monoclinic Li2TlRhO4 (P2/m) was studied in DD-r²SCANH, where its theoretical band-gap energy equals 2.39 eV.
tetragonal MgAu2Se4 (I41/a) was studied in PET-OMat-S (machine-learned potential), where its V/N equals 22.9 Å³/atom.
Within vdW-DF3-opt1, Hf5Au (P4/mmm) is found to have a single-crystal elastic constant C33 of 162.4 GPa, a single-crystal elastic constant C44 of 76.99 GPa, a Poisson's ratio ν_H in the Hill approximation of 0.308, a longitudinal acoustic velocity (polycrystalline average) of 3.642 km/s, an aggregate shear-wave velocity V_S of 1.917 km/s and a Debye temperature from elastic wave velocities of 232.9 K.
MoCu5 (Cmmm) was studied in AM05 (remark: doubtful: it includes the strain energy of another functional's geometry), where its ΔE_f equals 0.25 eV/atom.
Within DFT-PBEsol, tetragonal ScHf4N4 (I4/m) is found to have a lowest zone-centre optic mode frequency (negative when imaginary) of 139.2 cm⁻¹.
NiTa7 (P4/mmm) was studied in DFT-PBEsol, where its single-crystal elastic constant C33 equals 286.6 GPa, its single-crystal elastic constant C44 equals 85.60 GPa, its Poisson's ratio ν_H in the Hill approximation equals 0.337, its longitudinal acoustic velocity (polycrystalline average) equals 4.370 km/s, its aggregate shear-wave velocity V_S equals 2.167 km/s and its Debye temperature from elastic wave velocities equals 283.1 K.
Within r²SCANh, orthorhombic Sn2Cd3SSe4 (Imm2) is found to have a theoretical band-gap energy of 2.43 eV.
triclinic RbAlBrCl5 (P1) was studied in DFT-PBEsol (remark: doubtful), where its electron band mass equals 2.95 m_e.